DFT results

tetragonal Cl₅Cs₃Mn in No. 140 | HSE06 hybrid DFT | polycrystalline shear modulus in the Voigt-Reuss-Hill approximation 6.15 GPa | VRH Young's modulus 15.60 GPa | C11 16.09 GPa | C12 7.00 GPa | C13 9.20 GPa | C33 18.65 GPa
LaAgC in P4/nmm | DFT (PBEsol) | N(E) within ~0.2 eV of EF 0.462 states/eV per atom
monoclinic C₈Hf₂Nb₃Ta₃ in No. 10 | r2SCAN meta-GGA | compression modulus 305 GPa
LiAg2PCl6 in R3, -3% biaxial strain in the (0001) plane | DFT-LDA | calculated bandgap energy 2.71 eV
Mn3B4 in Immm, at 4 GPa | r2SCAN meta-GGA | calculated bandgap energy 0.00 eV [experiment: Mn3B4 (Immm) at ambient pressure: band gap 0 eV (metallic, no gap)]
Pt4AuCu5 in P4/mmm | EAM (force field) | cell volume per atom 13.1 Å³/atom
Nb2Mo2Cr6CoNi in P2/m | HSEsol | calculated bandgap energy 0.00 eV
trigonal Co₃Ge₃Pd₂ in No. 156 | HSE12s | calculated bandgap energy 0.00 eV
B6Sb in R-3m, on the lattice of B6As | DFT (PBEsol) | lowest optical-branch frequency at the BZ center (negative for an imaginary mode) 145.1 1/cm | orientationally averaged electronic relative permittivity εr,∞ 8.229 | direction-averaged n(0) 2.869 | signed birefringence (nε − nω) 0.135
triclinic Al₅Ir₄ in No. 2 | MACE-MPA-0 (machine-learned potential) | polycrystalline shear modulus in the Voigt-Reuss-Hill approximation 60.86 GPa | VRH Young's modulus 163.7 GPa | Poisson's ratio (Voigt–Reuss–Hill average) 0.345 | aggregate compressional wave velocity VP 4.683 km s⁻¹ | polycrystalline shear wave velocity 2.279 km s⁻¹ | Debye characteristic temperature from elastic data 314.6 K
hexagonal Ni₇Ti in No. 187 | r2SCAN meta-GGA | formation enthalpy -0.15 eV/atom
rhombohedral C₃Hf₂OZr₂ in No. 166, at 10 GPa | r2SCAN meta-GGA | volumetric strain -3.989 %
C10H6Ga2F4N4 in C2/m | mBEEF | calculated bandgap energy 4.12 eV
tetragonal CoCs₅O₂Se in No. 123 | HSE06 hybrid DFT | calculated bandgap energy 1.88 eV
cubic CoLiSiZr in No. 216 | HSEsol | calculated bandgap energy 1.84 eV
monoclinic CrO₄Zn₂ in No. 15 | r2SCAN meta-GGA (remark: doubtful) | electron effective mass 1.90 m_0